First-principles data

Calculations on the recoil ejection of O from the surface of bare α-Al2O3(1-102) (single trajectory, topmost O bonded to 3 Al atoms of the slab and given 11.69 eV of kinetic energy along the outward normal, 1.22 nm² supercell, T = 0 K) with r2SCAN molecular dynamics yield a magnetic moment within the O's atomic spheres (at 58.03 fs) of 1.32 μB and a magnetic moment within the O's atomic spheres (at 73.91 fs) of 1.33 μB.

With r2SCAN molecular dynamics, we obtain for the recoil ejection of O from the surface of SiO2 in the α-cristobalite phase with 4.9 F atoms per nm² on its (101) facet (kick 25° from the outward normal at a random open azimuth to the O atom, which has 2 O-Si bonds to the surface and lies 1.42 Å below the highest atom, 1.63 nm² cell at 0 K, one trajectory after a recoil of 14.03 eV) a magnetic moment within the O's atomic spheres (at 57.24 fs) of 1.53 μB.

With r2SCAN molecular dynamics, we obtain for the recoil ejection of O from the surface of initially bare TiN(100), then modified (N replaced by O: 2.8 per nm²) (T = 0 K, cell area A = 0.71 nm², E_recoil = 9.485 eV, outward and ⊥ surface, O bound to 5 substrate Ti atoms, height −0.14 Å relative to the topmost atom, single trajectory) a magnetic moment within the O's atomic spheres (at 49.74 fs) of 1.12 μB and a magnetic moment within the O's atomic spheres (at 62.43 fs) of 1.19 μB.

With r2SCAN molecular dynamics, we obtain for the recoil ejection of O from the surface of bare MgO(100) surface (kick 25° from the outward normal at a random open azimuth to the O atom, which has 5 O-Mg bonds to the surface and is outermost, 1.41 nm² cell at 0 K, one trajectory after a recoil of 13.17 eV) a magnetic moment within the O's atomic spheres (at 5.06 fs) of 0.00 μB, a magnetic moment within the O's atomic spheres (at 9.69 fs) of 0.00 μB, a magnetic moment within the O's atomic spheres (at 14.81 fs) of 0.00 μB, a magnetic moment within the O's atomic spheres (at 20.61 fs) of 0.57 μB, a magnetic moment within the O's atomic spheres (at 27.19 fs) of 0.69 μB and a magnetic moment within the O's atomic spheres (at 35.82 fs) of 0.72 μB.

With r2SCAN molecular dynamics, we obtain for the recoil ejection of O from the surface of rearranged form of bare monoclinic HfO2(001) (kick along the outward normal to the O atom, which has 2 O-Hf bonds to the surface and is outermost, 1.06 nm² cell at 0 K, one trajectory after a recoil of 10.43 eV) a magnetic moment within the O's atomic spheres (at 68.89 fs) of 1.38 μB.

With r2SCAN molecular dynamics, we obtain for the recoil ejection of O from the surface of fluorinated monoclinic ZrO2(001), with 7.5 bridging F per nm² (T = 0 K, cell area A = 1.07 nm², E_recoil = 10.43 eV, outward and ⊥ surface, O bound to 2 substrate Zr atoms, height −0.22 Å relative to the topmost atom, single trajectory) a magnetic moment within the O's atomic spheres (at 65.07 fs) of 1.35 μB.